{"formula": "NH4(HBr)Br", "sg": "Imm2", "xc": "r²SCAN+rVV10", "formation energy from the elements [eV per atom]": -0.51}
{"formula": "orthorhombic Sn3InBa4", "sg": "Pmm2", "xc": "r²SCAN", "formation energy from the elements [eV per atom]": -0.79}
{"formula": "triclinic RhAg2NaF8", "sg": "P-1", "xc": "r²SCAN", "formation energy from the elements [eV per atom]": -1.77}
{"formula": "CaLaMgNbO6", "sg": "Cm", "xc": "r²SCAN", "formation energy from the elements [eV per atom]": -3.31}
{"formula": "tetragonal SnPtBaGe2", "sg": "I4mm", "xc": "r²SCAN", "formation energy from the elements [eV per atom]": -0.68}
{"formula": "monoclinic DyPmTl2S4", "sg": "P2/m", "xc": "r²SCAN+rVV10", "formation energy from the elements [eV per atom]": -1.71}
{"formula": "triclinic C10H13BiCl2O2", "sg": "P-1", "xc": "r²SCAN+rVV10", "formation energy from the elements [eV per atom]": -0.26}
{"formula": "monoclinic Zn13Ni", "sg": "C2/m", "xc": "r²SCAN", "formation energy from the elements [eV per atom]": -0.07}
{"formula": "MnIr2Ga4", "sg": "R-3m", "xc": "r²SCAN", "formation energy from the elements [eV per atom]": -0.50}
{"formula": "tetragonal MnTlSeF2", "sg": "P4/mmm", "xc": "r²SCAN", "formation energy from the elements [eV per atom]": -1.79}
{"formula": "orthorhombic Zn2NiHf", "sg": "Cmcm", "xc": "r²SCAN", "formation energy from the elements [eV per atom]": -0.29}
{"formula": "PuBr2Cl6", "sg": "C2/c", "xc": "r²SCAN+rVV10", "formation energy from the elements [eV per atom]": -1.19}